Crystal & Space group & Case & Theory & Remark & Result \\
\hline
Ca$_3$WN$_3$ & P6$_3$/m & - & PBEsol & - & second-order elastic constant C$_{33}$ 137.0 GPa; second-order elastic constant C$_{44}$ 45.47 GPa; ν (Hill average) 0.290; v$_L$ (polycrystal) 4.932 km/s; shear sound speed (polycrystalline) 2.681 km/s; Debye characteristic temperature from elastic data 345.5 K \\
LuAgTe2 & P-421m & (100) surface, 13.7 Å film & r2SCAN+SOC & doubtful: it includes the strain energy of another functional's geometry & surface formation energy 0.45 J/m2 \\
La2PbTiO6 & R3 & Bi substituting for Pb, 1 in 4 & r²SCAN & - & theoretical width of the largest electronic gap close to E$_F$ 1.182 eV; theoretical energy of the lowest unoccupied state relative to the highest occupied state 1.138 eV \\
ordered Ga$_{0.25}$Al$_{0.75}$Sb & Amm2 & Sb$_{\mathrm{i}}^{0}$ center, 32-atom supercell, elemental reference states & LAK & doubtful: it includes the strain energy of another functional's geometry & defect formation energy 4.04 eV \\
CrPd8 & I4/mmm & (100) surface, 8.2 Å film & HSE06 & not the ground state; doubtful & workfunction 4.52 eV \\
Ga$_2$Al$_3$O$_8$ & C2/m & - & rMS-RPBEl & - & theoretical band gap 0.00 eV \\
CuI$_2$Br & P2$_1$/m & - & r²SCAN & - & unit cell dimension a 4.121 Å; b lattice parameter 12.14 Å; length of lattice vector c 5.386 Å; D$_{calc}$ 5.032 g/cm³; mean nearest-neighbour (NN) spacing 2.505 Å; angle β between the conventional lattice vectors a and c 103.3 degrees \\
TlCdF2Cl & P4mm & Br substituting for Cl, 16.7% Br & LDA & - & theoretical width of the largest electronic gap close to E$_F$ 1.822 eV; theoretical energy of the lowest unoccupied state relative to the highest occupied state 1.822 eV \\